Simulation summary

According to PBEsol ΔSCF on HSE06 geometries, an O atom (bonded to 3 Si at 1.75 to 1.88 Å; 4.6 Å from the defect's centre; 4.8 Å into the amorphous SiO2 from the interface) at an O vacancy (charge +2; 4.4 Å into the amorphous SiO2 from the interface) in a stack of amorphous SiO2 on amorphous InGaZnO4 (model 2) (remark: atoms' shifts narrowly missed their lab check; one small model of the interface; not converged with the cell's size) has a ΔBE (O 1s, same atom, with defect minus without) of 2.75 eV, an O 1s chemical shift due to initial-state effects, relative to the same atom in the defect-free system of 3.26 eV and a screening part of the defect-induced O 1s core-level shift (same atom, with vs. without the defect) of -0.51 eV.
According to r2SCAN ΔSCF, an O atom (neighbours Ga at 1.78 Å (which has 4 O), In at 2.06 Å (5 O); 2.62 Å from the defect) at interstitial H (charge -1; as H on metal; nearest metals In at 1.8 Å, In at 1.9 Å, Ga at 2.7 Å, Ga at 3.2 Å and In at 3.4 Å) in amorphous InGaZnO_x (In/Ga/Zn molar ratio 2/2/1) (remark: not checked against measurements; a learned potential made the glass; usually not the lowest form at this charge; without the cell's charged background, about 0.2 eV higher per unit of positive charge) has an O 1s BE shift vs. mean O BE of the defect-free film of -0.80 eV.
According to HSE06 ΔSCF on r2SCAN geometries, Ge on the Zr site in monoclinic ZrO<sub>2</sub> [P2<sub>1</sub>/c] (charge -2, atom: O with 1 Ge at 1.96 Å and 2 Zr at 2.03 to 2.13 Å, 2.0 Å from the defect) (remark: such values missed their lab check) has an O 1s binding energy shift with respect to the corresponding site in the pristine bulk of -0.52 eV and an O 1s core-level shift with respect to the site-averaged pristine bulk value of -0.77 eV.
At the r2SCAN ΔSCF level, an O atom (of a hydroxyl; neighbours Ga at 1.91 Å (which has 4 O), Ga at 2.02 Å (4 O); H at 0.975 Å; 0.97 Å from the defect) at an O vacancy holding two H (charge +2; as one H on metal and a hydroxyl; the missing O was bonded to 3 Ga; nearest metals Ga at 1.6 Å, Ga at 2.0 Å, Ga at 2.7 Å, Ga at 3.4 Å and Ga at 3.4 Å) in amorphous oxide of Ga and Zn in the atomic ratio 2:1 (remark: a learned potential made the glass; includes a lasting rearrangement of the glass; without the cell's charged background, about 0.2 eV higher per unit of positive charge) shows an O 1s BE shift vs. mean O BE of the defect-free film of 1.76 eV.